Simulation summary

Task: estimate the HSE06 result for Sc<sub>3</sub>Zn<sub>2</sub>Ga in #164 (-1.6% biaxial strain in the (0001) plane).
Answer: calculated bandgap energy 0.00 eV

Q: What does LDA give for InGa<sub>3</sub>PSb<sub>3</sub> in #25 (remark: doubtful: the gap is so narrow that the bands may be crossed or inverted)?
A: The calculated bandgap energy is 0.08 eV.

Task: estimate the OFR2 result for manganese diboride in #194 (on the lattice of WB2).
Answer: calculated bandgap energy 0.00 eV
Measurements on unstrained MnB2 (P6/mmm) find a band gap of 0 eV (a metal, no gap).

Q: What does PBEsol+D3(BJ) give for CaBi<sub>2</sub>O<sub>6</sub> in #162 (on the lattice of SrBi2O6)?
A: The calculated bandgap energy is 0.67 eV.

Task: estimate the HSE06 result for CoAlSi in #11.
Answer: calculated bandgap energy 0.00 eV

Q: What does PBEsol give for Ge<sub>3</sub>Si in #115 (at 4 GPa)?
A: The calculated bandgap energy is 0.34 eV.

Q: What does HISS give for nickel monogermanide in #129 (-4.5% biaxial strain in the (110) plane, other dimensions held)?
A: The calculated bandgap energy is 0.00 eV.

Q: What does HSE06 give for antiperovskite Sr3PbO in Pm-3m?
A: The calculated bandgap energy is 0.17 eV.

Task: estimate the DD-RSH-CAM result for BeLiVO<sub>4</sub> in #82 (+0.75% biaxial strain in the (100) plane).
Answer: calculated bandgap energy 7.49 eV

Task: estimate the rSCAN result for Pt<sub>2</sub>B in #225.
Answer: calculated bandgap energy 0.00 eV

Task: estimate the LDA result for Y<sub>2</sub>In<sub>2</sub>Se<sub>5</sub>S in #8 (-3% uniaxial strain along [001]).
Answer: calculated bandgap energy 0.40 eV

Task: estimate the r2SCAN result for RhPdZnAl in P4mm (at 3 GPa).
Answer: calculated bandgap energy 0.00 eV